1. Hf3TaWSi3N [P-6c2], (21-30) surface: r2SCAN surface energy 2.36 J/m²
2. trigonal Ti6NbV7S26 (titanium niobium vanadium sulfide) [P-3, no. 147], (0001) facet: r2SCAN surface energy 0.24 J/m²
3. trigonal intermetallic TiPd3Cu2 [P-3m1, no. 164], (01-12) facet: r2SCAN surface energy 1.72 J/m²
4. cubic Ti2MoSi (titanium molybdenum silicide) [F-43m, no. 216], (211) facet: r2SCAN surface energy 2.03 J/m²
5. tetragonal CuInI2 (copper indium iodide) [I-42d, no. 122], (301) facet: r²SCAN+rVV10 (remark: perhaps lowered by a distortion) surface energy 0.22 J/m²
6. Zr2GaSi3 [Pmma], (110) surface: r2SCAN surface energy 1.75 J/m²
7. TaCuGa2 [P4/mmm], (212) surface: r2SCAN surface energy 1.77 J/m²
8. Mn3N [Cmmm], (010) surface: r2SCAN surface energy 0.91 J/m²
9. hexagonal LaSb (lanthanum antimonide) [P6_3/mmc, no. 194], (10-10) facet: r²SCAN+rVV10 surface energy 0.58 J/m²
10. cubic CrSi63 (chromium silicide) [P-43m, no. 215], (100) facet: r2SCAN surface energy 1.57 J/m²
11. orthorhombic Li3Ti3V5Co8Si8 [Pmm2, no. 25], (101) facet, without spin polarization: r2SCAN surface energy 2.17 J/m²
12. trigonal CuBe2AlO4 (copper beryllium aluminum oxide) [P-3m1, no. 164], (11-20) facet: r²SCAN+U surface energy 1.51 J/m²
13. Ca3MoO6 [R3], (11-20) surface: r2SCAN surface energy 1.05 J/m²
14. Li12Al13O26 [P1], (110) surface: r2SCAN (remark: may be polar) surface energy 1.26 J/m²
15. Ti9In4C6 [R-3m], (0001) surface: r2SCAN surface energy 0.45 J/m²
16. triclinic SrNd2Ga2O7 (strontium neodymium gallium oxide) [P1, no. 1], (01-1) facet: r2SCAN surface energy 1.33 J/m²
17. Al3SbP2 [I-4m2], (101) surface: r²SCAN+rVV10 (remark: may be polar) surface energy 1.11 J/m²
18. monoclinic SrLaPrCo2ThO8 [Cm, no. 8], (010) facet: r2SCAN surface energy 1.22 J/m²
19. CaPd5 [P6/mmm], (20-21) surface: r2SCAN surface energy 1.41 J/m²
20. monoclinic Mg4Zn7O11 (magnesium zinc oxide) [Cc, no. 9], (312) facet: r2SCAN surface energy 1.25 J/m²
21. tetragonal Li6Cu4Zn4BeSi5S20 [I-4, no. 82], (100) facet: r2SCAN surface energy 0.63 J/m²
22. orthorhombic SrBeF4 (strontium beryllium fluoride) [Cmcm, no. 63], (010) facet: r2SCAN surface energy 0.46 J/m²
23. orthorhombic Zr3AlGe2Si3 [Fdd2, no. 43], (311) facet: r2SCAN surface energy 1.26 J/m²
24. rhombohedral SiNF [R3m, no. 160], (0001) facet: r²SCAN+rVV10 (remark: may be polar) surface energy 0.40 J/m²
25. monoclinic BaCuGe (barium copper germanide) [C2/m, no. 12], (310) facet: r2SCAN (remark: perhaps lowered by a distortion) surface energy 0.73 J/m²
26. monoclinic Nb2Ag2Hg7Pb5S4 [Pm, no. 6], (001) facet: r2SCAN surface energy 0.06 J/m²
27. tetragonal LaNbO4 (lanthanum niobium oxide) [I4_1/a, no. 88], (001) facet: r²SCAN+rVV10 surface energy 0.99 J/m²
28. hexagonal intermetallic LaFe3Pt2 [P6/mmm, no. 191], (11-21) facet: r2SCAN surface energy 1.54 J/m²
29. hexagonal Zr4GaSb (zirconium gallium antimonide) [P-6m2, no. 187], (21-30) facet: r2SCAN surface energy 1.51 J/m²
30. rhombohedral AuScS2 (gold scandium sulfide) [R-3m, no. 166], (01-12) facet: r2SCAN surface energy 0.44 J/m²
31. chalcopyrite BeSiAs2, (100) facet: r²SCAN+rVV10 surface energy 1.26 J/m²
32. Mo3NH3 [P-3m1], (0001) surface, another cut: r2SCAN (remark: perhaps lowered by a distortion) surface energy 0.08 J/m²